Computed values

Formula; Symmetry; System; Theory; Remark; Theoretical band gap [eV]
rhombohedral Ba2 La1 O6 Ru1; R-3; +1% [0001] uniaxial strain; DFT-r2SCAN; not the ground state; 1.01
Zr3Ti2Ag; P4/mmm; -; DFT-HSE06; -; 0.00
orthorhombic Mg4 N2 Se1; Cmcm; -; GW (G0W0 from r²SCAN); -; 2.12
cubic Ga1 Gd3 O1; Pm-3m; -3.6% [001] uniaxial strain; DFT-HSE06; not the ground state; 0.00
trigonal As6 Ga5 In1; P31m; -3% [11-20] uniaxial strain; DFT-HSE06; -; 0.94
orthorhombic Ba1 O2; Cmcm; -; DFT-HSE06; -; 4.24
In2Ga2AlAs5; Imm2; -; DFT-r2SCAN; -; 0.77
trigonal Pt1 Sn2 Te6; P-3m1; -; DFT-HSE06; -; 0.00
MgCdZn2O4; I-4m2; +2% biaxial strain in the (001) plane; M06-2X; -; 5.75
trigonal As2 Ga1 In2 P1; P3m1; -; DFT-HSE06; -; 0.62
rhombohedral Cs1 Ir1 Te2; R-3m; -; DFT (LDA); -; 0.73
triclinic Cd1 Cu2 S1 Se1 Si1 Te2; P1; -; DFT-HSE06; -; 1.50